DFT results

Calculations on CrWPt2 in C2/m with HISS yield a N(E) within ~0.4 eV of EF of 0.374 states/eV per atom, a degree of spin polarisation around EF of 2.69 % and a largest atomic spin magnetic moment of 3.656 μ_B.
With HSE03, we obtain for SmNi2P2 in Fmmm a N(E) within ~0.4 eV of EF of 0.365 states/eV per atom and a largest atomic spin magnetic moment of 5.149 μ_B.
Calculations on Ti6Mn4FeRu in I4/mmm with r²SCAN (remark: doubtful) yield a N(E) within ~0.4 eV of EF of 0.716 states/eV per atom, a degree of spin polarisation around EF of -55.02 %, a G_VRH of 80.86 GPa, a Young's modulus E in the Hill approximation of 187.6 GPa, a maximum zone-centre phonon frequency ω_max of the modelled cell of 303.8 cm^-1 and a largest atomic spin magnetic moment of 2.054 μ_B.
With AM05, we obtain for V3Ta2NbC6 in P4mm a N(E) within ~0.4 eV of EF of 0.480 states/eV per atom.